Calculated properties

Crystal & Method & Remark & Average nearest-neighbor bond length [Å] & Energy of formation from the elements [eV atom⁻¹] \\
\hline
amorphous Si51B27Mg22 oxynitride with 15% N & r2SCAN+rVV10 & a learned potential made the glass & 1.698 & -2.53 \\
amorphous B$_{2}$O$_{3}$-Na$_{2}$O (molar ratio 70:30) & r2SCAN+rVV10 & a learned potential made the glass & 1.844 & -2.47 \\